protonolysis reaction SiCl(CH$_3$)$_3$(g) + HI(g) → SiI(CH$_3$)$_3$(g) + HCl(g) / transition-state theory with Eckart tunneling on r²SCAN-D4//ωB97X-D3(BJ) (remark: the same calculation in ωB97M-V missed its lab check on rates) / base-10 logarithm of the limiting high-pressure rate constant k$_∞$ in cm³ molecule⁻¹ s⁻¹ at 100 °C: -32.9 / base-10 logarithm of the limiting high-pressure rate constant k$_∞$ in cm³ molecule⁻¹ s⁻¹ at 200 °C: -28.7 / base-10 logarithm of the limiting high-pressure rate constant k$_∞$ in cm³ molecule⁻¹ s⁻¹ at 300 °C: -25.9 / base-10 logarithm of the limiting high-pressure rate constant k$_∞$ in cm³ molecule⁻¹ s⁻¹ at 400 °C: -23.9
the gas-phase addition MoO2F2 + CH3OH → MoO(CH3O)(OH)F2 / transition-state theory with Eckart tunneling on ωB97M-V//ωB97X-D3(BJ) (remark: not checked against measurements; may be far slower at low pressure) / base-10 logarithm of the limiting high-pressure rate constant k$_∞$ in cm³ molecule⁻¹ s⁻¹ at 100 °C: -20.7 / base-10 logarithm of the limiting high-pressure rate constant k$_∞$ in cm³ molecule⁻¹ s⁻¹ at 200 °C: -19.5 / base-10 logarithm of the limiting high-pressure rate constant k$_∞$ in cm³ molecule⁻¹ s⁻¹ at 300 °C: -18.7 / base-10 logarithm of the limiting high-pressure rate constant k$_∞$ in cm³ molecule⁻¹ s⁻¹ at 400 °C: -18.0
gas-phase silylation reaction SiF$_4$ + Si$_2$H$_6$ → SiH$_3$SiF$_3$ + SiH$_3$F / transition-state theory with Eckart tunneling on PBE0-D3(BJ)//ωB97X-D3(BJ) (remark: not checked against measurements) / base-10 logarithm of the limiting high-pressure rate constant k$_∞$ in cm³ molecule⁻¹ s⁻¹ at 100 °C: -45.7 / base-10 logarithm of the limiting high-pressure rate constant k$_∞$ in cm³ molecule⁻¹ s⁻¹ at 200 °C: -39.0 / base-10 logarithm of the limiting high-pressure rate constant k$_∞$ in cm³ molecule⁻¹ s⁻¹ at 300 °C: -34.5 / base-10 logarithm of the limiting high-pressure rate constant k$_∞$ in cm³ molecule⁻¹ s⁻¹ at 400 °C: -31.4
the gas-phase protolysis Pt(acac)2 + HCl → Pt(acac)Cl + Hacac, Hacac: acetylacetone (enol), acac: acetylacetonate / transition-state theory with Eckart tunneling on r²SCAN-D4//ωB97X-D3(BJ) (remark: the same calculation in ωB97M-V missed its lab check on rates) / base-10 logarithm of the limiting high-pressure rate constant k$_∞$ in cm³ molecule⁻¹ s⁻¹ at 100 °C: -27.0 / base-10 logarithm of the limiting high-pressure rate constant k$_∞$ in cm³ molecule⁻¹ s⁻¹ at 200 °C: -24.0 / base-10 logarithm of the limiting high-pressure rate constant k$_∞$ in cm³ molecule⁻¹ s⁻¹ at 300 °C: -22.0 / base-10 logarithm of the limiting high-pressure rate constant k$_∞$ in cm³ molecule⁻¹ s⁻¹ at 400 °C: -20.6
RuOF$_4$ + H$_2$ → RuH(OH)F$_4$ (addition, gas phase) / transition-state theory with Eckart tunneling on PW6B95-D3(BJ)//ωB97X-D3(BJ) (remark: not checked against measurements; spin-contaminated; needs a change of spin, so may be far slower; may be far slower at low pressure; a path in another spin may be far faster) / log10 of the high-pressure-limit rate constant (cm³ molecule⁻¹ s⁻¹) for the singlet pathway at 100 °C: -39.4 / log10 of the high-pressure-limit rate constant (cm³ molecule⁻¹ s⁻¹) for the singlet pathway at 200 °C: -33.9 / log10 of the high-pressure-limit rate constant (cm³ molecule⁻¹ s⁻¹) for the singlet pathway at 300 °C: -30.1 / log10 of the high-pressure-limit rate constant (cm³ molecule⁻¹ s⁻¹) for the singlet pathway at 400 °C: -27.4
the gas-phase insertion WF6 + SiF2 → W(SiF3)F5 / transition-state theory with Eckart tunneling on CCSD(T)//ωB97X-D3(BJ) (ωB97X-V for some structures) (remark: the same calculation in ωB97M-V missed its lab check on rates; may be far slower at low pressure; its basis overbinds saddles with such heavy atoms, so the barrier is probably too low) / base-10 logarithm of the limiting high-pressure rate constant k$_∞$ in cm³ molecule⁻¹ s⁻¹ at 100 °C: -22.1 / base-10 logarithm of the limiting high-pressure rate constant k$_∞$ in cm³ molecule⁻¹ s⁻¹ at 200 °C: -20.4 / base-10 logarithm of the limiting high-pressure rate constant k$_∞$ in cm³ molecule⁻¹ s⁻¹ at 300 °C: -19.2 / base-10 logarithm of the limiting high-pressure rate constant k$_∞$ in cm³ molecule⁻¹ s⁻¹ at 400 °C: -18.4
gas-phase silylation reaction Si(CH$_3$)$_4$ + Si$_2$H$_6$ → CH$_3$Si(CH$_3$)$_2$SiH$_3$ + SiH$_3$CH$_3$ / transition-state theory with Eckart tunneling on PBE0-D3(BJ)//ωB97X-D3(BJ) (remark: not checked against measurements) / base-10 logarithm of the limiting high-pressure rate constant k$_∞$ in cm³ molecule⁻¹ s⁻¹ at 100 °C: -61.3 / base-10 logarithm of the limiting high-pressure rate constant k$_∞$ in cm³ molecule⁻¹ s⁻¹ at 200 °C: -51.4 / base-10 logarithm of the limiting high-pressure rate constant k$_∞$ in cm³ molecule⁻¹ s⁻¹ at 300 °C: -45.0 / base-10 logarithm of the limiting high-pressure rate constant k$_∞$ in cm³ molecule⁻¹ s⁻¹ at 400 °C: -40.4
protonolysis reaction BCl$_3$(g) + CH$_3$CH(CH$_3$)OH(g) → BCl$_2$OCH(CH$_3$)$_2$(g) + HCl(g) / transition-state theory with Eckart tunneling on PW6B95-D3(BJ)//ωB97X-D3(BJ) (remark: the same calculation in ωB97M-V missed its lab check on rates) / base-10 logarithm of the limiting high-pressure rate constant k$_∞$ in cm³ molecule⁻¹ s⁻¹ at 100 °C: -17.5 / base-10 logarithm of the limiting high-pressure rate constant k$_∞$ in cm³ molecule⁻¹ s⁻¹ at 200 °C: -17.0 / base-10 logarithm of the limiting high-pressure rate constant k$_∞$ in cm³ molecule⁻¹ s⁻¹ at 300 °C: -16.6 / base-10 logarithm of the limiting high-pressure rate constant k$_∞$ in cm³ molecule⁻¹ s⁻¹ at 400 °C: -16.3